The band of the Si-O stretch of OH bonded to Si and Zr (one mode per cell) at the reacting site before the step Zr-O-H* + Hf(NMe2)4 → Zr-O-Hf(NMe2)3* + HNMe2 (earlier: ZrCl4 binds at O-H and loses Cl as HCl, then H2O replaces the grafted group's Cl with OH, releasing HCl (three times)) on α-cristobalite SiO2(101) with 4.9 single silanols per nm² (1.6 nm² cell) was studied in PBEsol, where its average length of the bonds undergoing the stretching vibration equals 1.675 Å.